Computed values

[r2SCAN+D3(BJ)-ATM] ordered Ba₀.₅Sr₀.₅ICl (R3m, rhombohedral): total (electronic + ionic) dielectric constant = 9.9
[BEEF-vdW] Cd4 Se1 Te5 Zn2 (P3m1, trigonal), (0001) in-plane biaxial strain of -1.5%: strain energy E_s = 3.616 meV/atom, mean in-plane stress σ_∥ (positive = tensile) = -1.036 GPa